Task: estimate the a mean-field microkinetic model on rev-vdW-DF2 (worse than guessing on published processes) result for thermal ALD of Mo on Mo(110) from MoH2(EtCp)2, then O2, then CH3OH (doses: 10 Pa for 2 s then 100 Pa for 10 s then 100 Pa for 10 s, with 5 s purges) (remark: this model missed its lab check; the precursor already loosens a ligand as it lands; the model has no sink for the precursor's carbon, so any that stays limits growth; saturation is unsure, as dense layers rebuild the surface; self-limited growth).
Answer: net growth per cycle of molybdenum at a deposition temperature of 200 °C 0.84 atoms/nm², net growth per cycle of molybdenum at a deposition temperature of 300 °C 0.17 atoms/nm² and net growth per cycle of molybdenum at a deposition temperature of 400 °C 0.16 atoms/nm²